Compound & Space group & Case & Theory & Remark & Result & observed \\
\hline
LiAlO2 & Aem2 & - & HSE & - & calculated band gap 5.25 eV & - \\
orthorhombic HfNi2Ru4Zn & Amm2, no. 38 & - & r2SCAN+rVV10 & - & volume 13.5 Å³/atom & - \\
monoclinic ordered K0.5Rb0.5CdRuCl6 & C2, no. 5 & - & GGA-PBEsol & - & volume 28.4 Å³/atom & - \\
cubic WCo3 & Pm-3n, no. 223 & - & HSE & - & energy of formation 0.33 eV/atom & - \\
PdIn & Pm-3m & -3% biaxial strain in the (111) plane & HSE & - & calculated band gap 0.00 eV & unstrained PdIn (B2, Pm-3m): band gap = 0 eV (a metal, no gap) \\
tetragonal PtAl4Ga & P4/mmm, no. 123 & - & HSE & - & density of states within about 0.2 eV of the Fermi level 0.220 states/eV per atom & - \\
hexagonal Hf3Rh2PtAl3 & P-62m, no. 189 & - & optB88-vdW & - & density of states within about 0.2 eV of the Fermi level 0.477 states/eV per atom & - \\
orthorhombic ordered Mg0.5Hg0.5SiAs2 & Ama2, no. 40 & - & r²SCAN & doubtful: it includes the strain energy of another functional's geometry & energy relative to the I-4 order 90.12 meV/atom & - \\